Calculated properties

Task: estimate the ωB97M-V//ωB97X-D3(BJ) result for the exchange reaction WOF4(g) + Al(CH3)3(g) → WO(CH3)F3(g) + Al(CH3)2F(g) (remark: not checked against measurements).
Answer: H(TS) − ΣH(isolated starting reactants) at 298 K for step 2 of 2 on the singlet path -43.5 kJ/mol

Q: What does r2SCAN-D4//ωB97X-D3(BJ) give for the gas-phase oxidative addition MoCl4 + SiH4 → MoH(SiH3)Cl4 (remark: the same calculation in ωB97M-V missed its lab check on activation energies; part of the path wasn't followed, so the barrier may be higher)?
A: The enthalpy of activation at 298 K measured from the separated reactants along the singlet path is 117.5 kJ/mol.

Task: estimate the ωB97M-V//ωB97X-D3(BJ) result for the gas-phase protolysis TaCl5 + N2H4 → Ta(NH2NH)Cl4 + HCl (remark: this method missed its lab check on activation energies).
Answer: H(TS) − ΣH(isolated starting reactants) at 298 K for step 2 of 2 on the singlet path -28.9 kJ/mol

Task: estimate the CCSD(T)//ωB97X-D3(BJ) result for the gas-phase silylation RhCl3 + SiH4 → Rh(SiH3)Cl2 + HCl (remark: not checked against measurements; DFT didn't confirm the whole path; a ground state's spin is unsure; part of the path wasn't followed, so the barrier may be higher; its basis overbinds saddles with such heavy atoms, so the barrier is probably too low).
Answer: transition-state enthalpy at 298 K (relative to the separated reactants, triplet path) -50.3 kJ/mol

Task: estimate the PBE0-D3(BJ)//ωB97X-D3(BJ) result for MoO2I2 + BH3 → MoH(O)(BH2O)I2 (addition, gas phase) (remark: not checked against measurements; one step's saddle wasn't found in DFT).
Answer: H(TS) − ΣH(isolated starting reactants) at 298 K for step 2 of 2 on the singlet path -71.8 kJ/mol

Q: What does ωB97M-V//ωB97X-D3(BJ) give for the gas-phase reaction Zr(N(CH3)2)4 + cyclo[NHSiH2NHSiH2] → Zr(NHSiH2NHSiH2N(CH3)2)(N(CH3)2)3 (second reactant: a molecular model of a silazane ring of two Si; surface modeled: silicon nitride) (remark: not checked against measurements; a structure keeps a stray imaginary mode)?
A: The H(TS) − ΣH(isolated starting reactants) at 298 K for step 2 of 2 on the singlet path is -76.3 kJ/mol.

Task: estimate the PW6B95-D3(BJ)//ωB97X-D3(BJ) result for the exchange reaction Nb(CH3O)5(g) + SiH2Cl2(g) → Nb(CH3O)4Cl(g) + SiH2ClOCH3(g) (remark: not checked against measurements; a lower saddle may exist).
Answer: H(TS) − ΣH(isolated starting reactants) at 298 K for step 1 of 2 on the singlet path -21.5 kJ/mol

Task: estimate the ωB97M-V//ωB97X-D3(BJ) result for the gas-phase ligand exchange CoCp2 + AlCl3 → CoCpCl + AlCpCl2 (remark: not checked against measurements; spin-contaminated).
Answer: transition-state enthalpy at 298 K (relative to the separated reactants, doublet path, step 1 of 2) -3.7 kJ/mol

Q: What does r2SCAN-D4//ωB97X-D3(BJ) give for the gas-phase formation of Rh(SiH3)(PF3)2 and SiH3Cl from RhCl(PF3)2 and Si2H6 by silylation (remark: not checked against measurements; a far lower saddle may exist)?
A: The H(TS) − ΣH(isolated starting reactants) at 298 K for step 2 of 2 on the singlet path is -88.8 kJ/mol.

Task: estimate the ωB97M-V//ωB97X-D3(BJ) (ωB97X-V for some structures) result for the exchange reaction WCl6(g) + BH3(g) → WHCl5(g) + BH2Cl(g) (remark: not checked against measurements; one step's saddle wasn't found in DFT).
Answer: H(TS) − ΣH(isolated starting reactants) at 298 K for step 1 of 2 on the singlet path 17.6 kJ/mol

Q: What does r2SCAN-D4//ωB97X-D3(BJ) give for the gas-phase insertion RhCl(CO)2 + SiF2 → Rh(SiClF2)(CO)2 (remark: the same calculation in ωB97M-V missed its lab check on activation energies)?
A: The H(TS) − ΣH(isolated starting reactants) at 298 K for step 2 of 2 on the singlet path is -200.4 kJ/mol.

Task: estimate the CCSD(T)//ωB97X-D3(BJ) result for the gas-phase proton-transfer reaction MoO2I2 + N2H4 → MoO2(NH2NH)I + HI (remark: the same calculation in ωB97M-V missed its lab check on activation energies; its basis overbinds saddles with such heavy atoms, so the barrier is probably too low).
Answer: H(TS) − ΣH(isolated starting reactants) at 298 K for step 2 of 2 on the singlet path 3.5 kJ/mol

Q: What does PW6B95-D3(BJ)//ωB97X-D3(BJ) give for the exchange reaction BCl3(g) + AlI3(g) → BCl2I(g) + AlClI2(g) (remark: not checked against measurements)?
A: The H(TS) − ΣH(isolated starting reactants) at 298 K for step 1 of 2 on the singlet path is -17.3 kJ/mol.

Task: estimate the PW6B95-D3(BJ)//ωB97X-D3(BJ) result for the ligand-exchange reaction TaCl5 + Al(N(CH3)2)3 → Ta(N(CH3)2)Cl4 + Al(N(CH3)2)2Cl in the gas phase (remark: not checked against measurements; a lower saddle may exist).
Answer: H(TS) − ΣH(isolated starting reactants) at 298 K for step 2 of 2 on the singlet path -83.7 kJ/mol

Q: What does PBE0-D3(BJ)//ωB97X-D3(BJ) give for the gas-phase ligand exchange Ir(acac)(CO)2 + SiCl4 → IrCl(CO)2 + SiCl3OC(CH3)(CHC(CH3)(O)) (acac: acetylacetonate) (remark: not checked against measurements)?
A: The H(TS) − ΣH(isolated starting reactants) at 298 K for step 2 of 2 on the singlet path is 50.4 kJ/mol.

Task: estimate the PBE0-D3(BJ)//ωB97X-D3(BJ) result for WOF4 + BH3 → WH(BH2O)F4 (addition, gas phase) (remark: not checked against measurements).
Answer: H(TS) − ΣH(isolated starting reactants) at 298 K for step 2 of 2 on the singlet path -8.0 kJ/mol

Task: estimate the PW6B95-D3(BJ)//ωB97X-D3(BJ) result for the vapor-phase oxidative addition (OA) step RhCl3 + SiH4 → RhH(SiH3)Cl3 (remark: the same calculation in ωB97M-V missed its lab check on activation energies; a ground state's spin is unsure).
Answer: H(TS) − ΣH(isolated starting reactants) at 298 K for step 1 of 2 on the singlet path -49.4 kJ/mol

Q: What does CCSD(T)//ωB97X-D3(BJ) give for the exchange reaction RhCl(CO)2(g) + SiH2Cl2(g) → RhH(CO)2(g) + SiHCl3(g) (remark: not checked against measurements; its basis overbinds saddles with such heavy atoms, so the barrier is probably too low)?
A: The H(TS) − ΣH(isolated starting reactants) at 298 K for step 2 of 2 on the singlet path is -50.1 kJ/mol.

Task: estimate the r2SCAN-D4//ωB97X-D3(BJ) result for the gas-phase oxygen atom transfer reaction Co(CO)2(NO) + N2O → CoO(CO)2(NO) + N2 (remark: the same calculation in ωB97M-V missed its lab check on activation energies; spin-contaminated; a lower saddle may exist; one step's saddle wasn't found in DFT).
Answer: enthalpy of the activated complex at 298 K relative to the separated-reactant asymptote (triplet route, elementary step 1 of 2) 118.9 kJ/mol

Task: estimate the PBE0-D3(BJ)//ωB97X-D3(BJ) result for the gas-phase formation of Pt(SiH3)(CH3)(CO)2 and CH4 from Pt(CH3)2(CO)2 and SiH4 by silylation (remark: not checked against measurements).
Answer: H(TS) − ΣH(isolated starting reactants) at 298 K for step 2 of 2 on the singlet path 85.1 kJ/mol

Task: estimate the ωB97M-V//ωB97X-D3(BJ) result for the gas-phase ligand exchange Pt(MeCp)(CH3)3 + Al(CH3)3 → Pt(CH3)4 + Al(MeCp)(CH3)2 (remark: not checked against measurements; DFT didn't confirm the whole path).
Answer: H(TS) − ΣH(isolated starting reactants) at 298 K for step 1 of 2 on the singlet path 53.7 kJ/mol

Q: What does r2SCAN-D4//ωB97X-D3(BJ) give for the gas-phase ligand exchange Rh(acac)(cod) + BH3 → RhH(cod) + BH2OC(CH3)(CHC(CH3)(O)) (acac: acetylacetonate, cod: 1,5-cyclooctadiene) (remark: not checked against measurements; a lower saddle may exist)?
A: The H(TS) − ΣH(isolated starting reactants) at 298 K for step 2 of 2 on the singlet path is -3.6 kJ/mol.

Task: estimate the ωB97M-V//ωB97X-D3(BJ) result for MoO2Cl2 + BH3 → MoH(O)(BH2O)Cl2 (addition, gas phase) (remark: not checked against measurements).
Answer: H(TS) − ΣH(isolated starting reactants) at 298 K for step 2 of 2 on the singlet path -57.4 kJ/mol

Q: What does r2SCAN-D4//ωB97X-D3(BJ) give for the gas-phase reaction SiCl3(CH2CH2CH3) + Si(NH2)(OSiH3)3 → SiCl2(NH2)(CH2CH2CH3) + SiCl(OSiH3)3 (second reactant: a molecular model of an amino group on oxide; surface modeled: silicon oxynitride) (remark: not checked against measurements)?
A: The H(TS) − ΣH(isolated starting reactants) at 298 K for step 1 of 2 on the singlet path is 49.2 kJ/mol.